1. cubic HAlO2 [Pa-3, cubic], P(O), 1-in-16 replacement: HSE06+D3(BJ) calculated largest spacing between adjacent energy levels near the Fermi level 2.253 eV, calculated energy gap between occupied and unoccupied states 2.200 eV, cell spin magnetic moment 1 μB, largest local spin magnetic moment μ_spin 0.185 μB
2. orthorhombic AlB2P2As(010) slab [Imm2, orthorhombic], 6.9 Å thin film: DFT-PBE work function Φ 4.72 eV
3. W2Mo3S3Se7 [Cm]: r²SCAN+D3(BJ) V/N 19.8 A^3/atom
4. monoclinic GeSiN2O(100) slab [P21, monoclinic], 14.4 Å thin film: DFT-PBEsol valence band maximum below the vacuum level 6.82 eV
5. ZrInC2 [P2/m]: PET-OMAD-S (machine-learned potential) formation energy per atom 0.39 eV per atom
6. NiSbSe4 [P2/m], neutral Sb interstitial, 24-atom cell: DFT-PBEsol density of states N(E) averaged over approximately E_F ± 0.4 eV 0.504 states/eV per atom
7. trigonal HfSiC2(11-20) slab [P3m1, trigonal], 5.0 Å thin film: DFT (LDA) surface energy 2.01 J/m^2
8. WN [P63mc], (10-10) surface, 7.5 Å film: DFT-r2SCAN surface energy 1.42 J/m^2
9. TiGeSb, (100)-oriented film, film thickness ~7 Å: rSCAN work function Φ 4.32 eV
10. monoclinic ordered W0.5Mo0.5Te2 [Cm, monoclinic], freestanding sheet, 1 layer thick: optB88-vdW conduction band minimum below the vacuum level 3.02 eV
11. orthorhombic V2TaNbO8 [Pmm2, orthorhombic]: DFT-PBEsol net magnetic moment μ 0.33 μ_B/atom
12. rhombohedral Ca2PI(11-20) slab [R-3m, rhombohedral], 8.6 Å thin film: AM05 valence band maximum below the vacuum level 3.37 eV